First-principles data

Within HSE06-D3(BJ)//r²SCAN+rVV10, the reaction Ga* + 3 F* + CH3OH(g) → Ga vacancy + GaF2(OCH3)(g) + HF(g) at a top Ga atom (originally bonded to 5 F) on GaF₃(011̄2) at its fivefold site (2.01 nm² supercell) (remark: r2SCAN+rVV10 missed its lab check on which materials etch) is found to have an overall ΔE per removed atom of 4.43 eV.

an O vacancy with added F near the interface of amorphous Al2O3 on amorphous In3GaZn2O8 (0.4 Å into the amorphous Al2O3 from interface 1) was studied in hybrid DFT (HSE06) (remark: one site in one model), where its total spin moment in charge state +1 equals 0.00 Bohr magnetons, its nearest-neighbour distance of the F atom (F–Al), q = +1 equals 1.737 Å and its IAO-based partial atomic charge on F at total charge +1 equals -0.54 e.

Within DFT (r2SCAN), polar orthorhombic (Pca21) Hf₀.₅Zr₀.₅O₂ with Ce on 25% of the cation sites (zero stress, one Hf₁₂Zr₁₂Ce₈O₆₄ special quasirandom structure (SQS)) is found to have a cell parameter a of 5.336 Å, a b-axis lattice parameter of 5.167 Å and a unit-cell edge c of 5.191 Å.

a single Co adatom on one pseudomorphic layer of Pt grown on Ru(0001) was studied in transition-state theory on PBEsol with r²SCAN+rVV10's prefactor (remark: not checked against measurements; the added element's arrangement is assumed; only a scale, as the barrier is under 3 kT), where its jump rate per path along the easiest diffusion direction at 250 °C equals 2.1e+11 s⁻¹ and its jump rate per path along the easiest diffusion direction at 400 °C equals 3.6e+11 s⁻¹.